DFT (r2SCAN) predicts that C10H17N7O2 (P-1) has a r2SCAN band gap before spin-orbit correction of 2.10 eV.
hybrid DFT (HSE06) predicts that C₁₀H₁₀O₃ (P1̄, No. 2) has a calculated minimum direct energy gap of 3.18 eV and a bandgap calculated with spin–orbit coupling (SOC) of 3.05 eV.
DFT (r2SCAN) predicts that Sc₁₂MgAl₃ (P4/mmm, No. 123) has an average volume per atom of 22.5 A^3/atom.
r2SCAN with spin–orbit coupling gives ZrV (P4/nmm, No. 129) a magneto-crystalline anisotropy energy density K_MCA of -0.84 MJ/m³ and a MCA energy of -0.20 meV per magnetic atom.
r2SCAN+rVV10 gives C₃₈H₃₀S₂ (P1̄, No. 2) an elastic tensor component C45 of 0.8 GPa, an elastic tensor component C46 of 1.2 GPa and an elastic tensor component C56 of -2.0 GPa.
r2SCAN+rVV10 gives HfTiSe4 (P2/m) an energy above the hull (EAH) of 15 meV/atom, an atomization energy per atom of 5.14 eV/atom, a crystallographic density D_x of 6.34 g/cm³ and a spin-orbit-corrected formation energy per atom of -1.409 eV/atom.
DFT (r2SCAN) predicts that WMo14Cr (P4/mmm) has a ρλ along the worst axis of 10.9 ×10⁻¹⁶ Ω m² and a spin polarization of the current of -35 %.
DFT (r2SCAN) predicts that Co3Ni4Rh (C2/m) has an ω_p of 5.84 eV, a square root of the mean-square Fermi velocity of 3.93 ×10⁵ m/s, a ρ_0λ product of 7.02 ×10⁻¹⁶ Ω m², an ω_p,min of 4.63 eV, a maximum plasma frequency of 6.87 eV and a resistivity–mean free path product along the best axis of 4.94 ×10⁻¹⁶ Ω m².
DFT (r2SCAN) gives Ni₁₂Zn₃Ga (P4/mmm, No. 123) a number of electrons in occupied 3d states per Ni atom of 8.9, an occupied Ni 3d band center relative to the Fermi level of -1.89 eV, a number of electrons in occupied 3d states per Zn atom of 10, an occupied Zn 3d band center relative to the Fermi level of -7.26 eV, a number of electrons in occupied 4s states per Ga atom of 1.3 and an occupied Ga 4s band center relative to the Fermi level of -7.56 eV.
r2SCAN+rVV10 gives FrYbTe₂ (R3̄m, No. 166) an E_form of -1.44 eV/atom.
DFT (r2SCAN) predicts that Ca₃Zn₂Al₇ (R3̄m, No. 166) has a real dielectric function ε_1(633 nm) of -9.3 and an imaginary part of the dielectric function at 633 nm of 26.
hybrid DFT (HSE06) gives VBO₄ (P1̄, No. 2) a calculated band gap of 4.18 eV.